## TaV3Te8 (R-3m), sheet, 1 layer
TM results
magnetic moment per atom: 0.3 μB per atom

## monoclinic Ba2TiO4, lutetium-on-barium substitution (LuBa) (8-fold site), substitution level 1/8
r²SCAN+rVV10 results
total magnetic moment per cell: 1 μB
maximum site-projected spin moment: 0.376 μB

## WMo3Se4Te4 (Pmm2), tantalum-on-molybdenum substitution (TaMo) (site 3 of 3), substitution level 1/6
rVV10 results
substitutional energy: -0.1 eV

## Au3Al2(0001) (R-3m), 10.3 Å thick layer
DFT (PBEsol) results
electronic DOS in a window of about ±0.2 eV centered on the Fermi energy: 0.275 states/eV per atom

## ZrW2O8 (C2/c)
MS0 results
onset of the high-absorption region (α ≥ 10/μm): 3.930 eV
reflectivity R(λ = 589 nm): 16.65 %
index of refraction at 589 nm: 2.379
extinction coefficient k at 589 nm: 0.000
index of refraction at 193 nm: 2.041
extinction coefficient k at 193 nm: 1.229

## La2AsTe(110) (P4/mmm), 6.3 Å thick layer
DFT (PBEsol) results
surface energy per unit area: 0.6 J m⁻²

## MgCdIn4O8 (R3m)
M06 results
computed widest DOS gap near the Fermi level E_F: 2.591 eV
computed HOMO-LUMO gap: 2.591 eV

## CsNpCuS3 (Cmcm), cobalt-on-copper substitution (CoCu), substitution level 1/6
DFT (PBEsol) results
remark: doubtful
electronic DOS in a window of about ±0.4 eV centered on the Fermi energy: 1.022 states/eV per atom
spin polarization near the Fermi level: 99.55 %
total magnetic moment per cell: 16 μB
maximum site-projected spin moment: 2.908 μB

## tetragonal zircon BiVO4 (I4_1/amd)
DFT (PBEsol) results
C44: 35.39 GPa
polycrystalline Poisson's ratio ν (Hill average): 0.362
v_L (polycrystal): 5.226 km s⁻¹
transverse elastic wave velocity in the polycrystal: 2.430 km s⁻¹
θ_D from the mean sound velocity: 336.1 K

## Ti5Te4(101) (I4/m), 6.9 Å thick layer
vdW-DF3-opt1 results
remark: doubtful: it includes the strain energy of another functional's geometry
surface energy per unit area: 1.3 J m⁻²

## NiCuAg5Zn (Pmmm)
DFT (PBEsol) results
volume per atom: 15 A^3/atom

## Ag3VSe4 (P-43m), neutral vanadium on the silver site, periodic cell with 32 atoms
DFT (r2SCAN) results
mean outward NN displacement Δr around the defect: -0.177 Å
largest atomic shift in the host crystal: 0.201 Å

## La3MnGaS7 (P63)
PBEsol+DMFT results
remark: not the ground state
maximum long-time d-shell magnetic moment in the paramagnetic phase: 4.720 μB
largest instantaneous d-shell magnetic moment: 4.750 μB

## B2 NpTe(110), 10.4 Å thick layer
hybrid DFT (HSE06) results
remark: doubtful: this k-mesh is coarse for a metal
WF: 3.1 eV

## ScGeTaO6(100) (P4_2nm), 4.6 Å thick layer
hybrid DFT (HSE06) results
surface energy per unit area: 1.0 J m⁻²

## CdHg3Te4 (Amm2), indium-on-mercury substitution (InHg) (site 1 of 2), substitution level 1/12
PET-MAD-S 1.6 (machine-learned potential) results
substitutional energy: -0.8 eV